Calculated properties

compound	symmetry	functional	remark	result
Cu2 O8 Sm1 Sr2 Ta1	P4/mmm	r2SCAN+U	4f levels left out	computed minimum direct band gap 1.67 eV; computed E$_{g}$^SOC 1.32 eV
YbBi$_{2}$O$_{4}$Br	P4/mmm	HSE06	-	computed minimum direct band gap 2.71 eV
CsPN2	C2/c	HSE06	-	computed minimum direct band gap 4.71 eV; computed E$_{g}$^SOC 4.72 eV
In2HfF6	P-3m1	HSE06	-	computed minimum direct band gap 2.59 eV; computed E$_{g}$^SOC 1.39 eV; computed minimum direct band gap with spin-orbit coupling 2.44 eV
C$_{2}$H$_{7}$N$_{3}$O$_{3}$	Pna2$_{1}$	HSE06	-	computed minimum direct band gap 4.36 eV; computed E$_{g}$^SOC 3.96 eV
VSb$_{3}$(PO$_{4}$)$_{6}$	R3	HSE06	-	computed minimum direct band gap 2.94 eV; computed E$_{g}$^SOC 2.93 eV
RaY2PdO5	P4/mbm, #127	HSE06	-	computed minimum direct band gap 3.94 eV; computed E$_{g}$^SOC 3.80 eV; computed minimum direct band gap with spin-orbit coupling 3.94 eV
BeIBr	Ima2	HSE06	-	computed minimum direct band gap 5.61 eV; computed E$_{g}$^SOC 5.29 eV; computed minimum direct band gap with spin-orbit coupling 5.37 eV